First-principles data

Formula & Symmetry & System & Functional & Remark & Total spin magnetic moment of the cell [μB] & Highest spin magnetic moment among all atomic sites [μB] \\
\hline
Cd4Hg2Se3Te3 & P3m1 & silver incorporated on the mercury sublattice (next to 1 Se and 3 Te), 1/6 substitution & DFT (r2SCAN) & doubtful: the moment doesn't fit the electron count, so bands are partly filled on this k-mesh & 0.556 & 0.074 \\